crystal	space group	system	theory	cell volume per atom [A^3/atom]
Ca2RuBiO6	C2/m	-	MACE-MPA-0 (machine-learned potential)	13.8
InGa$_2$AlP$_2$N$_2$	P2	+2% uniaxial deformation along [010]	GGA-PBEsol	16.4